Calculated properties

Formula; Space group; System; Method; Remark; Initial-state O 1s BE shift vs. pristine bulk (one atom, 3.3 Å from defect center) [eV]; Initial-state O 1s BE shift vs. pristine bulk (one atom, 3.9 Å from defect center) [eV]; Initial-state O 1s BE shift vs. pristine bulk (one atom, 4.0 Å from defect center) [eV]; Initial-state O 1s BE shift vs. pristine bulk (one atom, 5.3 Å from defect center) [eV]
monoclinic HfO2; P21/c; N on O's site next to a vacancy of O, charge -1, on the O site with 4 Hf at 2.14 to 2.25 Å; DFT-r2SCAN; such values missed their lab check; -0.28; -0.12; -0.23; -0.31